## Pt₅Ge (platinum germanide) (#12)
r2SCAN meta-GGA results
mean bond length between the Pt site and its 12 nearest neighbours: 2.818 Å